DFT results

When the (100) surface of LiGaCr4O8 in F-43m is calculated with r²SCAN+U, the surface energy is 1.27 J/m². We ran r²SCAN on the tetragonal Zr$_6$Os$_2$Ir(112) surface in I4/mmm, no. 139 and found that its surface energy is 1.84 J/m². We ran r²SCAN+rVV10 on the (114) surface of ZnIn2SnAs4 in I-4 and found that its surface energy is 0.84 J/m². We ran r²SCAN on the (001) surface of Ag2HgGeSeS3 in Cm and found that its surface energy is 0.28 J/m². When the (10-13) surface of CsRhTe2 in P63/mmc is calculated with r²SCAN+rVV10 (remark: may be polar), the surface energy is 0.51 J/m². We ran r²SCAN on the orthorhombic Na$_2$NiF$_4$(111) surface in Pbam, no. 55 and found that its surface energy is 0.60 J/m². When the trigonal Sc$_4$GaGe$_3$O$_4$(01-13) surface in P3m1, no. 156 is calculated with r²SCAN, the surface energy is 0.80 J/m². We ran r²SCAN+rVV10 on the (11-28) surface of WMoTe4 in P-6m2 (remark: perhaps lowered by a distortion) and found that its surface energy is 0.75 J/m².